First-principles data

crystal, space group, functional, remark, RPBE adsorption energy difference ΔE_O − ΔE_CO [eV]
monoclinic Al2In2PtPd7, Pm, RPBE, +1.45 eV on another face, 1.66
Rh3In6Te, Fmm2, RPBE, +2.18 eV and +1.97 eV on other faces, 2.29